| compound | symmetry | functional | electric field gradient V_zz at the Cl site [10²¹ V/m²] | η_Q(Cl) | ν_NQR(³⁵Cl) [MHz] | C_Q(³⁵Cl) [MHz] |
|---|---|---|---|---|---|---|
| Rb2PdCl6 | P-3m1 | r²SCAN+rVV10 | 27.83 | 0.08 | 27.52 | 54.98 |
| Cl2 S1 | Aea2 | r²SCAN+rVV10 | 38.64 | 0.17 | 38.34 | 76.32 |
| AuGaCl4 | I4/mcm | r²SCAN | 27.59 | 0.30 | 27.65 | 54.50 |
| (ClO2)BF4 | Cc | r²SCAN+D4 | -19.53 | 0.21 | 19.42 | 38.57 |
| tin chloride (SnCl4) | P-43m | r²SCAN+rVV10 | 24.86 | 0.00 | 24.56 | 49.11 |
| C1 Cl1 F7 | Cm | r²SCAN | -73.53 | 0.04 | 72.65 | 145.26 |
| alpha-PdCl2 | Pnnm | r²SCAN+rVV10 | -19.17 | 0.24 | 19.12 | 37.88 |
| Ag3 Br3 Cl1 I1 | Aem2 | r²SCAN+rVV10 | 38.89 | 0.04 | 38.43 | 76.83 |
| Ag4 Br4 Cl1 I1 | Cm | r²SCAN+rVV10 | 34.62 | 0.15 | 34.33 | 68.39 |
| Cl1 I1 | Aem2 | r²SCAN+D4 | 35.77 | 0.11 | 35.40 | 70.67 |
| Cl1 H2 N1 | P21 | r²SCAN+D4 | 46.78 | 0.02 | 46.21 | 92.42 |
| Al1 Cl3 O2 S1 | P-1 | r²SCAN+D4 | 32.08 | 0.01 | 31.69 | 63.38 |
| TeCl4F2 | I4/m | r²SCAN+D4 | 33.31 | 0.04 | 32.91 | 65.81 |
| Cl6 Hf1 Te4 | P-1 | r²SCAN+D4 | 6.23 | 0.65 | 6.57 | 12.30 |